{"compound": "oxygen vacancy near the a-Al2O3/a-SiO2 interface", "system": "interface 1, depth 3.1 Å into a-SiO2, 2 silicon neighbors", "method": "HISS", "remark": "one site in one model; shallow levels aren't counted; includes a wider rearrangement of the stack", "preferred charge state for a Fermi level at the valence band top of amorphous Al2O3 [e]": 2, "most stable charge state when EF lies at the CBM of a-Al2O3 [e]": 0.00}